Computed values

| Formula | Space group | System | Functional | Remark | Result | observed |
|---|---|---|---|---|---|---|
| SnSrS3 (010) | Pnma | 7.7 Å thick film | r²SCAN | - | ionisation energy 5.84 eV | - |
| B1 zirconium carbide | - | Ti replacing Zr (Ti_{Zr}), 1 of 16 replaced | DFT-LDA | doubtful: it includes the strain energy of another functional's geometry | substitution energy 0.57 eV | - |
| WTiO5 (100) | Pmn21 | 3.8 Å thick film | GGA-PBE | doubtful: it includes the strain energy of another functional's geometry | surface energy σ 0.43 J m⁻² | - |
| potassium hexaiodorhenate | Fm-3m | - | GGA-PBE | - | ΔE_f -0.76 eV/atom | - |
| ordered Ga0.8Al0.2As | Cm | - | GGA-PBE | - | unit-cell parameter a 13.51 Å; unit-cell edge length b 4.079 Å; c-axis length 9.975 Å | - |
| Ni2FeMn (100) | I-4m2 | 3.6 Å thick film | r²SCAN | doubtful | DOS spin polarization near E_F -54.75 % | - |
| ZrSeTe | P3m1 | ultrathin sheet, 1 monolayer | DFT-LDA | - | cleavage energy E_cl 0.26 J m⁻² | - |
| CoAg | R-3m | - | GGA-PBE | - | density of electronic states g(E) within roughly 0.2 eV on either side of the Fermi level 0.968 states/eV per atom; Fermi velocity averaged over the Fermi surface 3.551 10⁵ m/s; DOS spin polarization near E_F -70.50 %; largest local spin magnetic moment μ_spin 1.867 μB | - |
| WMoNb | P-3m1 | - | DFT-LDA | - | density of electronic states g(E) within roughly 0.4 eV on either side of the Fermi level 0.519 states/eV per atom; enthalpy of mixing ΔH_mix from the P-3m1 end members NbMo2 and NbW2 -0.192 meV per atom | - |
| SnGeSe2 | P21/m | - | rev-vdW-DF2 | - | average interlayer spacing 11.40 Å | - |
| nickel oxide (001) | Fm-3m | 8.4 Å thick film | vdW-DF-cx | not the ground state | WF 4.34 eV | NiO (NaCl type, Fm-3m): work function 5.55 eV |
| wurtzite magnesium oxide (10-10) | - | 11.4 Å thick film | r²SCAN | - | ionisation energy 5.63 eV | MgO (Fm-3m): ionisation energy 9.1 eV (UPS) |
| indium nitride (10-10) | - | 15.5 Å thick film | r²SCAN | - | surface energy σ 1.45 J m⁻² | - |
| hcp Fe | P63/mmc | (0001) surface, 7.6 Å film | GGA-PBEsol | doubtful: it includes the strain energy of another functional's geometry | surface energy σ 3.35 J m⁻² | Fe (δ, Im-3m): mean surface energy 1.91 J/m² (at melting point, in argon, zero creep) |
| ruthenium monosilicide | R-3m | - | PET-OMAD-S (machine-learned potential) | - | cell volume per atom 12.3 Å^3/atom | - |
| B1 zirconium nitride | - | B replacing N (B_{N}), dopant: B, 12.5% | GGA-PBEsol | doubtful | density of electronic states g(E) within roughly 0.4 eV on either side of the Fermi level 0.303 states/eV per atom | - |
| InB3P2Sb2 (11-20) | R3m | 3.7 Å thick film | HSE03 | - | EA 3.84 eV | - |
| FeB-type TiSi | Pnma | (100) surface, 13.1 Å film | DFT-LDA | - | density of electronic states g(E) within roughly 0.2 eV on either side of the Fermi level 0.538 states/eV per atom | - |
| 2H-germanium (11-20) | - | hydrogen-terminated film, 8.0 Å thick | HSE | - | calculated min. direct gap 2.372 eV | - |
| HfSnSeS3 | C2/m | - | PBE+D3(BJ) | - | B_0 36 GPa | - |
| ZnMg2O3 | P-3m1 | - | HSE06@PBE | - | calculated min. direct gap 5.078 eV | - |
| GaTlCs2Cl3F3 | R3m | - | PBE+D3(BJ) | doubtful: it includes the strain energy of another functional's geometry | enthalpy of mixing ΔH_mix from the R3m end members Cs2Tl2Cl3F3 and Cs2Ga2Cl3F3 139.9 meV per atom | - |
| 1T-PtSe2 | P-3m1 | - | GGA-PBEsol | doubtful: it includes the strain energy of another functional's geometry | ΔE_f -0.41 eV/atom | - |
| TiHf2NbO8 | Pmmm | neutral Ti-on-Hf antisite (site 1 of 2), 36-atom cell | DFT-LDA | - | mean outward relaxation of the nearest neighbours around the defect -0.087 Å; maximum displacement of a host atom from its unrelaxed position 0.160 Å | - |
| AlGaInSb3 | Cm | - | GGA-PBEsol | - | minimum atomic pair distance r_min 2.644 Å | - |
| Al2BiScO6 | P42/mcm | - | SevenNet-0+D3(BJ) (machine-learned potential) | - | ΔE_f -2.68 eV/atom | - |
| CdP2SnS6 | R-3 | ultrathin sheet, 1 monolayer | HSE06@PBE | - | calculated min. direct gap 2.861 eV | - |
| NbVSe4 (100) | Cmmm | 13.0 Å thick film | GGA-PBEsol | - | surface energy σ 0.46 J m⁻² | - |
| ottemannite tin sesquisulfide (010) | - | 5.7 Å thick film | GGA-PBE | - | ionisation energy 5.67 eV | Sn2S3 (Pnma): ionisation energy 4.66 eV (single crystal, 300 K, XPS) |
| trigonal Te | P3121 | (0001) surface, 6.0 Å film | PBEsol+D3 | - | calculated energy band gap 0.42 eV | bulk Te (hexagonal, P3121): band gap 0.33 eV |
| strontium hydride bromide (100) | P4/nmm | 6.3 Å thick film | HSE06@PBE | - | calculated energy band gap 4.74 eV | - |
| Cd3Zn2S5 | Cm | (010) surface, 8.1 Å film | GGA-PBE | - | calculated min. direct gap 1.876 eV | - |